Computed values

With HISS, we obtain for BeO (space group P42/mnm) (+3% uniaxial strain along [100]) a computed minimum direct energy gap of 10.19 eV. Experiment gives unstrained BeO (P63mc) a band gap of 10.4 eV.
Calculations on NbMoW10 (space group P-1) with HISS yield a computed electronic band gap of 0.00 eV.
Calculations on fluorite-type PtAl2 (space group Fm-3m) ([001], [110] shear strain component = +3.38%) with MEAM (force field) (remark: without LO-TO splitting) yield a highest optical phonon frequency at Γ of 409 1/cm.
Calculations on Sc2InYN4 (space group P2/m) with PET-OMat-S (machine-learned potential) yield an E_f of -1.33 eV per atom.